Relaxed structures from a DFT study of the reaction N-WCl4* + NH3 + NH3 → N-WCl3(NH2)* + NH3·HCl (co-reactant's ligand exchange; following N-H* + WCl5 → N-WCl4* + HCl; the grafted W is bonded to one N of the surface; one surface proton has also moved) on β-Si3N4(0001) with 6.0 NH2 and 6.0 NH per nm²

They can include metastable forms and reference structures, such as a clean host or a free molecule. Learned potentials proposed many of the starting structures, and made any amorphous part.

A slab (Cl3H46N70Si45W, net moment 1 μB), relaxed in r2SCAN+rVV10 with the first 60 atoms held:
165
Lattice="13.1581 0 0 -6.5791 11.3953 0 0 0 27.5" pbc="T T F"
H 10.907 0.976 6
H 6.859 1.361 6
H 1.971 1.461 6
H 4.328 4.775 6
H 0.28 5.159 6
H 8.55 5.26 6
H -2.251 8.573 6
H 6.859 8.958 6
H 1.971 9.058 6
H 4.546 1.866 6.36
H -0.657 2.727 6.36
H 9.269 3.005 6.359
H -2.033 5.664 6.36
H 5.922 6.525 6.36
H 2.689 6.803 6.359
H 4.546 9.463 6.36
H -0.657 10.323 6.36
H -3.89 10.602 6.359
N 8.772 0 7.197
Si 10.487 0.212 7.197
Si 7.731 1.379 7.197
Si 1.52 2.207 7.197
N -0.203 2.392 7.197
N 4.609 2.426 7.197
N 8.752 2.779 7.197
N 2.193 3.798 7.197
Si 3.908 4.011 7.197
Si 1.152 5.177 7.197
Si 8.099 6.006 7.197
N -1.97 6.225 7.197
N 6.376 6.191 7.197
N 2.173 6.577 7.197
N -4.386 7.597 7.197
Si -2.672 7.809 7.197
Si 7.731 8.975 7.197
Si 1.52 9.804 7.197
N -0.203 9.989 7.197
N 4.609 10.023 7.197
N -4.406 10.375 7.197
N 4.386 0 8.649
N 10.985 1.02 8.649
N 1.97 1.372 8.649
N 6.783 1.406 8.649
Si 5.059 1.591 8.649
Si -1.152 2.42 8.649
Si 9.251 3.586 8.649
N -2.193 3.799 8.649
N 4.406 4.818 8.649
N 0.203 5.205 8.649
N 8.549 5.171 8.649
Si -1.52 5.389 8.649
Si 5.427 6.218 8.649
Si 2.672 7.384 8.649
N 4.386 7.597 8.649
N -2.173 8.617 8.649
N 1.97 8.969 8.649
N 6.782 9.003 8.649
Si 5.059 9.188 8.649
Si -1.152 10.017 8.649
Si -3.908 11.183 8.649
Si 10.492 0.202 10.106
Si 7.739 1.391 10.105
Si 1.504 2.205 10.102
N -0.219 2.397 10.096
N 4.618 2.418 10.096
N 8.764 2.79 10.093
N 2.189 3.798 10.127
Si 3.911 3.998 10.098
Si 1.155 5.18 10.099
Si 8.091 6.007 10.102
N -1.96 6.215 10.093
N 6.363 6.185 10.091
N 2.191 6.58 10.102
N -4.386 7.598 10.122
Si -2.667 7.801 10.103
Si 7.74 8.989 10.103
Si 1.5 9.809 10.099
N -0.22 9.988 10.095
N 4.614 10.007 10.099
N -4.4 10.393 10.095
N 2.193 11.391 10.125
Si 2.705 7.432 11.509
N 4.384 0.006 11.645
N 10.989 1.002 11.558
N 1.956 1.384 11.556
N 6.798 1.422 11.553
Si 5.084 1.587 11.558
Si -1.168 2.407 11.558
Si 9.244 3.599 11.56
N -2.193 3.801 11.648
N 4.383 4.822 11.551
N 0.214 5.238 11.559
N 8.538 5.175 11.551
Si -1.521 5.392 11.558
Si 5.433 6.201 11.554
N 4.402 7.598 11.648
N -2.172 8.604 11.551
N 1.94 8.96 11.56
N 6.801 9.017 11.556
Si 5.09 9.197 11.565
Si -1.17 10.008 11.557
Si -3.913 11.202 11.56
N -0.149 2.432 12.929
N 4.581 2.463 12.938
N 8.743 2.73 12.938
N 6.431 6.21 12.935
N -2.006 6.265 12.939
N -0.164 10.014 12.932
N 4.56 10.055 12.938
N -4.413 10.336 12.942
Si 10.474 0.234 13.035
Si 7.714 1.367 13.035
Si 1.541 2.207 13.023
Si 3.912 4.018 13.014
Si 1.093 5.103 13.028
Si 8.13 6.007 13.021
N 2.2 6.553 13.006
Si -2.679 7.839 13.027
Si 7.729 8.964 13.028
Si 1.523 9.829 13.02
N 8.77 0.003 13.143
N 2.2 3.813 13.158
N -4.383 7.599 13.158
H 3.059 6.28 13.535
H 9.48 2.703 13.643
H -2.406 5.638 13.637
H 6.105 6.91 13.603
H 1.821 7.302 13.635
H -3.659 10.294 13.63
H -0.528 10.64 13.65
H 4.219 1.834 13.652
H -0.546 2.994 13.677
H 4.338 9.454 13.727
N 10.893 1.13 14.442
N 6.735 1.274 14.434
N 2.108 1.409 14.434
N 4.287 5.001 14.371
N 0.156 5.153 14.448
N 8.696 5.19 14.425
N -2.272 8.752 14.424
N 1.928 8.896 14.405
N 6.744 8.853 14.428
H 5.243 5.268 14.549
H 1.812 0.458 14.598
H 11.878 1.246 14.635
H 8.383 4.249 14.611
H -0.502 5.91 14.571
H 6.114 2.029 14.672
H -1.298 8.875 14.664
H 6.096 9.578 14.695
H 3.756 4.878 15.221
H 10.427 0.781 15.273
H 7.152 0.851 15.255
H 2.09 1.952 15.286
H 0.674 5.009 15.305
H 8.74 5.741 15.27
H -2.775 8.478 15.257
H 7.191 8.473 15.25
W 2.057 8.81 16.167
Cl 4.264 9.593 16.539
N 2.787 7.056 16.684
Cl -0.01 7.85 16.802
H 3.763 6.953 16.93
H 2.205 6.363 17.136
Cl 1.328 10.826 17.139

A slab (Cl3H46N70Si45W, net moment 1 μB), relaxed in r2SCAN+rVV10 with the first 60 atoms held:
165
Lattice="13.1581 0 0 -6.5791 11.3953 0 0 0 27.5" pbc="T T F"
H 10.907 0.976 6
H 6.859 1.361 6
H 1.971 1.461 6
H 4.328 4.775 6
H 0.28 5.159 6
H 8.55 5.26 6
H -2.251 8.573 6
H 6.859 8.958 6
H 1.971 9.058 6
H 4.546 1.866 6.36
H -0.657 2.727 6.36
H 9.268 3.005 6.359
H -2.033 5.664 6.36
H 5.922 6.525 6.36
H 2.69 6.803 6.359
H 4.546 9.463 6.36
H -0.657 10.323 6.36
H -3.89 10.602 6.359
N 8.772 0 7.197
Si 10.487 0.212 7.197
Si 7.731 1.378 7.197
Si 1.52 2.207 7.197
N -0.203 2.392 7.197
N 4.609 2.426 7.197
N 8.752 2.779 7.197
N 2.193 3.798 7.197
Si 3.908 4.011 7.197
Si 1.152 5.177 7.197
Si 8.099 6.006 7.197
N -1.97 6.225 7.197
N 6.376 6.19 7.197
N 2.173 6.577 7.197
N -4.386 7.597 7.197
Si -2.672 7.809 7.197
Si 7.731 8.975 7.197
Si 1.52 9.804 7.197
N -0.203 9.989 7.197
N 4.609 10.023 7.197
N -4.406 10.375 7.197
N 4.386 0 8.649
N 10.985 1.02 8.649
N 1.97 1.372 8.649
N 6.782 1.406 8.649
Si 5.059 1.591 8.649
Si -1.152 2.42 8.649
Si 9.251 3.586 8.649
N -2.193 3.798 8.649
N 4.406 4.818 8.649
N 0.203 5.205 8.649
N 8.549 5.171 8.649
Si -1.52 5.39 8.649
Si 5.427 6.218 8.649
Si 2.672 7.384 8.649
N 4.386 7.597 8.649
N -2.173 8.617 8.649
N 1.97 8.969 8.649
N 6.782 9.003 8.649
Si 5.059 9.188 8.649
Si -1.152 10.017 8.649
Si -3.908 11.183 8.649
Si 10.493 0.202 10.105
Si 7.738 1.391 10.105
Si 1.504 2.206 10.102
N -0.219 2.399 10.096
N 4.619 2.416 10.097
N 8.763 2.791 10.095
N 2.189 3.799 10.126
Si 3.911 3.997 10.098
Si 1.153 5.18 10.101
Si 8.09 6.007 10.102
N -1.96 6.215 10.093
N 6.363 6.185 10.091
N 2.19 6.581 10.102
N -4.387 7.598 10.121
Si -2.668 7.801 10.102
Si 7.74 8.989 10.104
Si 1.5 9.809 10.099
N -0.22 9.988 10.096
N 4.613 10.007 10.099
N -4.401 10.394 10.096
N 2.193 11.391 10.126
Si 2.707 7.432 11.507
N -2.175 8.605 11.549
N 4.383 0.005 11.647
N 10.991 1.005 11.555
N 1.956 1.385 11.556
N 6.798 1.419 11.555
Si 5.084 1.585 11.559
Si -1.167 2.411 11.558
Si 9.242 3.601 11.562
N 4.386 4.819 11.551
N 0.214 5.241 11.563
N 8.536 5.177 11.552
Si -1.521 5.395 11.561
Si 5.432 6.2 11.553
N 4.403 7.598 11.644
N 1.941 8.96 11.56
N 6.8 9.019 11.556
Si 5.089 9.196 11.563
Si -1.171 10.007 11.557
Si -3.916 11.202 11.562
N -2.194 3.803 11.651
N -0.146 2.442 12.928
N 4.59 2.461 12.942
N 8.738 2.733 12.941
N 6.429 6.212 12.933
N -2.011 6.269 12.941
N -0.163 10.012 12.931
N 4.557 10.054 12.935
N -4.42 10.339 12.944
Si 10.477 0.236 13.029
Si 7.715 1.366 13.036
Si 1.544 2.211 13.024
Si 3.918 4.016 13.018
Si 1.098 5.105 13.033
Si 8.127 6.01 13.021
N 2.21 6.551 13.004
Si -2.687 7.842 13.024
Si 7.722 8.967 13.032
Si 1.525 9.833 13.016
N 8.774 0.005 13.142
N 2.205 3.814 13.153
N -4.389 7.602 13.158
H 3.074 6.271 13.524
H 9.475 2.707 13.646
H -2.417 5.641 13.637
H 6.096 6.904 13.606
H 1.834 7.291 13.64
H -3.668 10.299 13.633
H 4.228 1.834 13.659
H -0.536 3.014 13.673
H 4.335 9.453 13.723
H -0.531 10.632 13.651
N 10.908 1.135 14.432
N 2.107 1.415 14.438
N 4.294 4.995 14.37
N 8.694 5.193 14.426
N -2.284 8.764 14.417
N 1.938 8.901 14.405
N 6.734 8.861 14.432
N 6.755 1.253 14.45
N 0.172 5.172 14.458
H 1.802 0.468 14.608
H 11.896 1.274 14.589
H 8.374 4.254 14.608
H 5.243 5.279 14.551
H -0.511 5.911 14.552
H 6.143 2.002 14.73
H -1.311 8.873 14.664
H 6.094 9.591 14.704
H 7.182 0.779 15.239
H 3.756 4.908 15.221
H -2.793 8.488 15.246
H 10.495 0.736 15.269
H 2.088 1.967 15.284
H 0.704 5.089 15.317
H 8.722 5.745 15.271
H 7.164 8.456 15.251
W 2.017 8.853 16.172
Cl 4.173 9.75 16.59
Cl 2.858 6.735 16.822
Cl -0.111 8.038 16.796
N 1.389 10.542 16.942
H 0.461 10.641 17.332
H 2.024 11.25 17.285

A slab (Cl3H46N70Si45W, net moment 1 μB), relaxed in r2SCAN+rVV10 with the first 60 atoms held:
165
Lattice="13.1581 0 0 -6.5791 11.3953 0 0 0 27.5" pbc="T T F"
H 10.907 0.976 6
H 6.859 1.361 6
H 1.971 1.461 6
H 4.328 4.775 6
H 0.28 5.159 6
H 8.55 5.26 6
H -2.251 8.573 6
H 6.859 8.958 6
H 1.971 9.058 6
H 4.546 1.866 6.36
H -0.657 2.727 6.36
H 9.268 3.005 6.359
H -2.033 5.664 6.36
H 5.922 6.525 6.36
H 2.69 6.803 6.359
H 4.546 9.463 6.36
H -0.657 10.323 6.36
H -3.89 10.602 6.359
N 8.772 0 7.197
Si 10.487 0.212 7.197
Si 7.731 1.378 7.197
Si 1.52 2.207 7.197
N -0.203 2.392 7.197
N 4.609 2.426 7.197
N 8.752 2.779 7.197
N 2.193 3.798 7.197
Si 3.908 4.011 7.197
Si 1.152 5.177 7.197
Si 8.099 6.006 7.197
N -1.97 6.225 7.197
N 6.376 6.19 7.197
N 2.173 6.577 7.197
N -4.386 7.597 7.197
Si -2.672 7.809 7.197
Si 7.731 8.975 7.197
Si 1.52 9.804 7.197
N -0.203 9.989 7.197
N 4.609 10.023 7.197
N -4.406 10.375 7.197
N 4.386 0 8.649
N 10.985 1.02 8.649
N 1.97 1.372 8.649
N 6.782 1.406 8.649
Si 5.059 1.591 8.649
Si -1.152 2.42 8.649
Si 9.251 3.586 8.649
N -2.193 3.798 8.649
N 4.406 4.818 8.649
N 0.203 5.205 8.649
N 8.549 5.171 8.649
Si -1.52 5.39 8.649
Si 5.427 6.218 8.649
Si 2.672 7.384 8.649
N 4.386 7.597 8.649
N -2.173 8.617 8.649
N 1.97 8.969 8.649
N 6.782 9.003 8.649
Si 5.059 9.188 8.649
Si -1.152 10.017 8.649
Si -3.908 11.183 8.649
Si 10.493 0.202 10.105
Si 7.738 1.391 10.105
Si 1.504 2.206 10.102
N -0.219 2.399 10.096
N 4.619 2.416 10.097
N 8.763 2.791 10.095
N 2.189 3.799 10.126
Si 3.911 3.997 10.098
Si 1.153 5.18 10.101
Si 8.09 6.007 10.102
N -1.96 6.215 10.093
N 6.363 6.185 10.091
N 2.19 6.581 10.102
N -4.387 7.598 10.122
Si -2.668 7.801 10.102
Si 7.74 8.989 10.104
Si 1.5 9.809 10.099
N -0.22 9.988 10.095
N 4.613 10.007 10.099
N -4.401 10.394 10.096
N 2.193 11.391 10.125
Si 2.707 7.432 11.507
N -2.175 8.605 11.549
N 4.383 0.005 11.647
N 10.991 1.004 11.556
N 1.956 1.385 11.557
N 6.798 1.419 11.555
Si 5.083 1.585 11.559
Si -1.167 2.411 11.558
Si 9.242 3.601 11.562
N 4.386 4.819 11.551
N 0.214 5.24 11.563
N 8.536 5.177 11.552
Si -1.521 5.395 11.561
Si 5.432 6.2 11.553
N 4.403 7.598 11.644
N 1.94 8.96 11.56
N 6.8 9.019 11.556
Si 5.089 9.196 11.563
Si -1.171 10.008 11.557
Si -3.916 11.202 11.562
N -2.194 3.803 11.651
N -0.146 2.442 12.929
N 4.59 2.461 12.942
N 8.739 2.733 12.941
N 6.429 6.213 12.933
N -2.012 6.269 12.941
N -0.163 10.014 12.931
N 4.557 10.054 12.935
N -4.42 10.339 12.944
Si 10.477 0.235 13.03
Si 7.715 1.366 13.035
Si 1.544 2.211 13.024
Si 3.918 4.016 13.018
Si 1.098 5.105 13.032
Si 8.127 6.01 13.021
N 2.21 6.551 13.004
Si -2.687 7.842 13.024
Si 7.722 8.967 13.032
Si 1.525 9.833 13.015
N 8.774 0.005 13.142
N 2.205 3.814 13.153
N -4.389 7.602 13.159
H 3.074 6.271 13.524
H 9.476 2.706 13.646
H -2.416 5.642 13.637
H 6.097 6.905 13.605
H 1.833 7.291 13.64
H -3.667 10.298 13.633
H -0.529 10.638 13.648
H 4.227 1.834 13.658
H -0.536 3.016 13.672
H 4.334 9.452 13.723
N 10.908 1.134 14.432
N 2.108 1.415 14.438
N 4.294 4.995 14.37
N 8.694 5.193 14.426
N -2.283 8.765 14.416
N 1.937 8.901 14.405
N 6.734 8.861 14.432
N 6.755 1.252 14.45
N 0.173 5.172 14.459
H 1.802 0.468 14.609
H 11.896 1.275 14.588
H 8.374 4.253 14.607
H 5.243 5.28 14.55
H -0.508 5.913 14.555
H 6.142 2 14.73
H -1.309 8.88 14.657
H 6.093 9.591 14.702
H 7.181 0.777 15.238
H 3.756 4.911 15.221
H -2.784 8.484 15.249
H 10.497 0.735 15.27
H 2.09 1.968 15.283
H 0.706 5.086 15.317
H 8.718 5.744 15.272
H 7.166 8.46 15.252
W 2.015 8.853 16.172
Cl 4.171 9.75 16.591
Cl 2.857 6.734 16.821
Cl -0.112 8.038 16.797
N 1.386 10.543 16.939
H 0.458 10.643 17.327
H 2.021 11.253 17.281
